Simulation summary

With harmonic transition-state theory on optB88-vdW//rev-vdW-DF2, we obtain for AlH(N(CH$_{3}$)$_{2}$)* → Al(N(CH$_{3}$)$_{2}$)* + H* on Mo(110) (remark: the same calculation in rev-vdW-DF2 missed its lab check on barriers; a bond is so stretched that an adsorbate may be little more than its pieces) a log10 of the forward rate constant in s⁻¹ at 200 °C of 12.8, a log10 of the forward rate constant in s⁻¹ at 300 °C of 12.9 and a log10 of the forward rate constant in s⁻¹ at 400 °C of 12.9.

With harmonic transition-state theory on rev-vdW-DF2, we obtain for the reaction P2* → 2 P* on Ir(111) (remark: this method missed its lab check on barriers) a log10 of the forward rate constant in s⁻¹ at 200 °C of 12.1, a log10 of the forward rate constant in s⁻¹ at 300 °C of 12.1, a log10 of the forward rate constant in s⁻¹ at 400 °C of 12.2 and a log10 of the reverse reaction rate per site in s⁻¹ at unit coverages and 300 °C of 2.0.

Calculations on the reaction CH2C(C)C(C)CO* → CH2C(C)CC* + CO* on Ru(0001) with harmonic transition-state theory on optB88-vdW//rev-vdW-DF2 (remark: the same calculation in rev-vdW-DF2 missed its lab check on barriers) yield a log10 of the forward rate constant in s⁻¹ at 200 °C of 7.3, a log10 of the forward rate constant in s⁻¹ at 300 °C of 8.4, a log10 of the forward rate constant in s⁻¹ at 400 °C of 9.1 and a log10 of the reverse reaction rate per site in s⁻¹ at unit coverages and 300 °C of 2.0.

With harmonic transition-state theory on rev-vdW-DF2, we obtain for the reaction Ti(CH3CH(CH2)CH3)(CH3)Cl2* → Ti(CH3)Cl2* + CH3CH(CH2)CH3* on Al-terminated γ-TiAl(110) (remark: this method missed its lab check on barriers; the saddle has no imaginary mode on a rigid slab) a log10 of the forward rate constant in s⁻¹ at 200 °C of 7.2, a log10 of the forward rate constant in s⁻¹ at 300 °C of 8.4, a log10 of the forward rate constant in s⁻¹ at 400 °C of 9.1 and a log10 of the reverse reaction rate per site in s⁻¹ at unit coverages and 300 °C of 9.3.

With harmonic transition-state theory on rev-vdW-DF2, we obtain for the reaction Ti(CH3)2Cp2* → Ti(CH3)Cp2* + CH3* on Si-terminated C49-TiSi2(021) (axes a < c < b) (remark: this method missed its lab check on barriers; only an estimate, as no saddle converged) a log10 of the forward rate constant in s⁻¹ at 200 °C of 8.4, a log10 of the forward rate constant in s⁻¹ at 300 °C of 9.0, a log10 of the forward rate constant in s⁻¹ at 400 °C of 9.4, a log10 of the reverse reaction rate per site in s⁻¹ at unit coverages and 300 °C of 3.2 and a log10 of the reaction probability per gas-surface collision at 300 °C of 0.0.

Calculations on the reaction Rh(C2H4)2(Cp)* + O* → Rh(cyclo[CCHCHCHCH])(C2H4)2* + OH* on Rh(111) precovered with 10.2 O per nm² (lateral cell area: 1.57 nm²) with harmonic transition-state theory on optB88-vdW//rev-vdW-DF2 (remark: the same calculation in rev-vdW-DF2 missed its lab check on clean surfaces' barriers; includes a transfer of charge that depends on the cell, and is probably overstated; may be too fast, as any rise to the separated fragments isn't counted) yield a lg(k$_{f}$/s⁻¹) at 200 °C, site-normalised, unit coverages of 1.1, a lg(k$_{f}$/s⁻¹) at 300 °C, site-normalised, unit coverages of 3.1 and a lg(k$_{f}$/s⁻¹) at 400 °C, site-normalised, unit coverages of 4.6.

With harmonic transition-state theory on RPBE//rev-vdW-DF2, we obtain for the reaction Ni(CO)4* → Ni(CO)3* + CO* on Al/Ni-terminated NiAl(110) precovered with 5.3 CH3 per nm² (lateral cell area: 0.94 nm²) (remark: the layer rearranges into a lower form than its reference; counts from the reactant's rearranged layer; the top may be too high, as its layer is in a higher form than the reactant's; may be too fast, as any rise to the separated fragments isn't counted; the reactant is unbound in this method, so this means little) a log10 of the forward rate constant in s⁻¹ at 200 °C of -3.4, a log10 of the forward rate constant in s⁻¹ at 300 °C of -1.0 and a log10 of the forward rate constant in s⁻¹ at 400 °C of 0.6.

With harmonic transition-state theory on r²SCAN+rVV10//rev-vdW-DF2, we obtain for Si* + MoCl$_{4}$* → SiCl* + MoCl$_{3}$* on Si-terminated Mo$_{3}$Si(110) (remark: the same calculation in rev-vdW-DF2 missed its lab check on barriers) a lg(k$_{f}$/s⁻¹) at 200 °C, site-normalised, unit coverages of 6.4, a lg(k$_{f}$/s⁻¹) at 300 °C, site-normalised, unit coverages of 7.6, a lg(k$_{f}$/s⁻¹) at 400 °C, site-normalised, unit coverages of 8.4 and a log10 of the reverse reaction rate per site in s⁻¹ at unit coverages and 300 °C of 3.5.